Computed values

HSE06 run on MnTlSn (space group I4mm, tetragonal) (remark: doubtful: it relaxed to a cell whose proportions differ from the given one's by over 8%) finished: E_form = 0.16 eV/atom
r2SCAN run on Sn3GeO8 (space group P-4m2) finished: E_form = -1.74 eV/atom
r2SCAN run on TiSi5C6 (space group P3m1, trigonal) finished: E_form = -0.31 eV/atom
MS2 run on Ti2PtAl5 (space group Cmmm) (remark: doubtful: it includes the strain energy of another functional's geometry) finished: E_form = -0.65 eV/atom
PET-OMAD-S (machine-learned potential) run on Al3P2As (space group Imm2) finished: E_form = -0.52 eV/atom
r²SCAN+D4 run on ordered Cs0.4Na0.6H (space group C2/m, monoclinic) (remark: doubtful: it includes the strain energy of another functional's geometry) finished: E_form = -0.28 eV/atom
LDA run on PtSnSb (space group Pmn2_1, orthorhombic) (remark: doubtful: it includes the strain energy of another functional's geometry) finished: E_form = -0.47 eV/atom
AM05 run on CsKCd2Cl4Br2 (space group I4/mmm, tetragonal) (remark: doubtful: it includes the strain energy of another functional's geometry) finished: E_form = -1.33 eV/atom
optB88-vdW run on Mn6Al2GaSi3 (space group Immm) (remark: doubtful: it includes the strain energy of another functional's geometry) finished: E_form = -0.18 eV/atom
LDA run on Pb3WO6 (space group C2/m) (remark: doubtful: it includes the strain energy of another functional's geometry) finished: E_form = -1.79 eV/atom
PET-OMat-S (machine-learned potential) run on YOs2Al2B (space group P4/mmm, tetragonal) finished: E_form = -0.52 eV/atom
r2SCAN run on YbMn2Sb2 (space group P-3m1, trigonal) (remark: not the ground state) finished: E_form = -0.55 eV/atom
r²SCAN+SOC run on ordered InSb0.6As0.4 (space group C2, monoclinic) finished: E_form = -0.30 eV/atom
HSE06 run on gallium phosphate (GaPO4) (space group I-4, tetragonal) finished: E_form = -2.31 eV/atom [observed: GaPO4 (trigonal, P3121): formation enthalpy = -2.441 eV/atom]
r2SCAN run on Ti6TaMoGe4 (space group C2/m, monoclinic) finished: E_form = -0.52 eV/atom
SCAN run on scheelite-type sodium bismuth tungstate (space group I-4, tetragonal) (remark: doubtful: it includes the strain energy of another functional's geometry) finished: E_form = -2.13 eV/atom
AM05 run on RhBiSe (space group P2_13, cubic) (remark: doubtful: it includes the strain energy of another functional's geometry) finished: E_form = -0.41 eV/atom
AM05 run on Ga3AlSbAs3 (space group Pmm2, orthorhombic) (remark: doubtful: it includes the strain energy of another functional's geometry) finished: E_form = -0.26 eV/atom
LDA run on NaLiSn2F6 (space group R3, rhombohedral) (remark: doubtful: it includes the strain energy of another functional's geometry) finished: E_form = -2.62 eV/atom
LDA run on Ga5N4 (space group R-3m, rhombohedral) (remark: doubtful: it includes the strain energy of another functional's geometry) finished: E_form = -0.25 eV/atom
r2SCAN run on Ba3P2O8 (space group R-3m, rhombohedral) finished: E_form = -3.15 eV/atom [observed: formation enthalpy = -998 kcal/mol (298 K)]
PBEsol run on Mn3AuN (space group Pm-3m, cubic) (remark: not the ground state) finished: E_form = -0.23 eV/atom
r2SCAN run on BaAu (space group P6_3/mmc, hexagonal) finished: E_form = -0.68 eV/atom
PBEsol run on Mg5ZnTe6 (space group P31m, trigonal) finished: E_form = -0.74 eV/atom
BEEF-vdW run on Zr5VAu2 (space group P-4m2, tetragonal) (remark: not the ground state) finished: E_form = -0.21 eV/atom
PET-MAD-S 1.6 (machine-learned potential) run on Rh3AsP (space group I2_12_12_1, orthorhombic) finished: E_form = -0.63 eV/atom
PET-OMat-S (machine-learned potential) run on CdHgZn2Te4 (space group I-4) finished: E_form = -0.39 eV/atom
r2SCAN run on Ag2GaBO4 (space group I-4, tetragonal) finished: E_form = -1.48 eV/atom
LDA run on InAl5P6 (space group C222, orthorhombic) finished: E_form = -0.54 eV/atom
PBEsol run on Li6YLuP4 (space group C2/m, monoclinic) finished: E_form = -1.03 eV/atom
optB88-vdW run on ZnSnSbP (space group Cc, monoclinic) (remark: doubtful: it includes the strain energy of another functional's geometry) finished: E_form = -0.10 eV/atom
MACE-MPA-0 (machine-learned potential) run on Ta2TiSi3C6 (space group P3m1) finished: E_form = -0.06 eV/atom